DFT results

Calculations on CaSrSn2O6 (space group P4/mmm) with DFT (PBEsol) yield a CBM effective mass of 0.21 m0.

Calculations on orthorhombic disilicon dinitride oxide (Si2N2O) (space group Cmc2_1) (-0.5% isotropic strain within the (001) plane) with revPBE+D3(BJ) yield a CBM effective mass of 0.47 m0.

Calculations on ZnPtF6 (space group R-3) (+0.5% uniaxial strain along [11-20]) with WC (remark: doubtful) yield a CBM effective mass of 3.39 m0.

With DFT (PBE), we obtain for tetragonal strontium hafnium titanium oxide (Sr2HfTiO6) (space group I4/m) (remark: doubtful) a CBM effective mass of 0.78 m0.

With DFT (PBEsol), we obtain for trigonal magnesium cadmium zinc sulfide (MgCdZn2S4) (space group P3m1) (ε = -3% along [0001], all other strain components zero) a CBM effective mass of 0.17 m0.

Calculations on orthorhombic lead hafnium oxide (PbHfO3) (space group Amm2) (+1.2% isotropic strain within the (100) plane) with DFT (PBEsol) yield a CBM effective mass of 0.34 m0.

With PW91+U, we obtain for a sheet of Cu2WS4 (+1% uniaxial strain in its plane, at right angles to a shortest lattice vector) a CBM effective mass of 1.24 m0.

With DFT (PBE), we obtain for open-framework elemental silicon (Si24) a CBM effective mass of 0.30 m0. Measurements on Si (phase not stated) find an electron mass of 0.19 m_e (smallest effective mass).

Calculations on trigonal magnesium cadmium telluride (MgCd2Te3) (space group P3m1) (+1.2% [11-20] uniaxial strain) with DFT (PBEsol) yield a CBM effective mass of 0.09 m0.

With AM05, we obtain for trigonal lanthanum yttrium aluminum oxide (La2YAl3O9) (space group P-3m1) (+1.6% [11-20] uniaxial strain) a CBM effective mass of 0.51 m0.

With mBJ, we obtain for MgZnO2 (space group Cm) (at 3 GPa) a CBM effective mass of 0.40 m0.

Calculations on zinc-blende aluminium arsenide (space group F-43m) with DFT (PBEsol) yield a CBM effective mass of 0.31 m0. Experimentally, AlAs (F-43m) has an electron mass of 0.35 m_e (density-of-states, approximate).

Calculations on monoclinic beryllium magnesium zinc oxide (Be2MgZn2O5) (space group Cm) (-1.5% isotropic strain within the (001) plane) with DFT (PBEsol) yield a CBM effective mass of 0.35 m0.

With r²SCAN+rVV10, we obtain for HfPdS4 (space group P2/m) a CBM effective mass of 0.44 m0.

With DFT (PBEsol), we obtain for ZrSiC2 (space group P63mc) (-1.2% biaxial strain in the (0001) plane) a CBM effective mass of 0.44 m0.

Calculations on Hf2N2S (space group P63/mmc) (-1.5% biaxial strain in the (0001) plane) with DFT (PBEsol) yield a CBM effective mass of 0.42 m0.

Calculations on Mg6ZnS7 (space group R-3m) with DFT (PBEsol) yield a CBM effective mass of 0.40 m0.

With DFT (PBE), we obtain for Al3P2As (space group Pmm2) (+1.2% shear strain between [001] and [100]) a CBM effective mass of 0.31 m0.

With DFT (PBEsol), we obtain for YTaO4 (space group Pmn21) a CBM effective mass of 0.98 m0.

Calculations on orthorhombic InB3N4 (space group Imm2) (at a pressure of 3 GPa) with rev-vdW-DF2 (remark: doubtful) yield a CBM effective mass of 0.86 m0.

With r2SCAN meta-GGA, we obtain for monoclinic yttrium tantalum niobium oxide (Y6TaNbO14) (space group C2/m) (-1.5% isotropic strain within the (010) plane) (remark: doubtful) a CBM effective mass of 2.57 m0.

Calculations on orthorhombic indium gallium aluminum phosphide (InGaAlP3) (space group Imm2) (-1.5% isotropic strain within the (001) plane) with PBE+D3(BJ) yield a CBM effective mass of 0.13 m0.

Calculations on tetragonal lanthanum copper oxysulfide (LaCuOS) (space group P4/nmm) (biaxially strained by +1.5% in the (110) plane, cell otherwise fixed) with PW91 (remark: doubtful) yield a CBM effective mass of 0.74 m0.

With PW91, we obtain for orthorhombic GeC2O6 (space group C222) a CBM effective mass of 0.77 m0.